DFT results

At the WC level, In₂LaNC₂ [No. 164] shows a minimum optical phonon frequency ω_min at the Γ point (imaginary modes negative) of -167.9 cm-1.

According to HISS, TiVSiC₃ [No. 156] has a minimum optical phonon frequency ω_min at the Γ point (imaginary modes negative) of 118.7 cm-1.

At the Stillinger-Weber (force field) level, ZnCd₂Te₃ [No. 156] (+1% biaxial strain in the (0001) plane) shows a minimum optical phonon frequency ω_min at the Γ point (imaginary modes negative) of 42.75 cm-1.

At the DFT (r2SCAN) level, LuCsTe₂ [No. 166] shows a minimum optical phonon frequency ω_min at the Γ point (imaginary modes negative) of 50.05 cm-1, an average ε∞ of 5.889, a n∞ (orientational average) of 2.427 and a linear birefringence (e-ray index minus o-ray index) of -0.271.